Computed values

compound	symmetry	case	theory	calculated band gap [eV]
orthorhombic RbBeCl₃	Cmc2₁, No. 36	uniaxial [001] strain of +0.8%	PBEsol+D3(BJ)	5.24